| crystal | system | theory | remark | infrared intensity per cell for polarization perpendicular to the surface [km/mol] |
|---|---|---|---|---|
| α-cristobalite SiO2(101) with a single-silanol density of 4.9 nm⁻² | band of the bend of OH bonded to Hf (one mode per cell) at the reacting site after the step Hf-O-H* + ZnEt2 → Hf-O-ZnEt* + C2H6 (earlier: HfCl4 binds at O-H and loses Cl as HCl, then H2O replaces the grafted group's Cl with OH, releasing HCl (three times)), 1.6 nm² supercell | rev-vdW-DF2 | not checked against measurements; the product may have lower forms; less sure, as it couples to atoms that were held | 18 |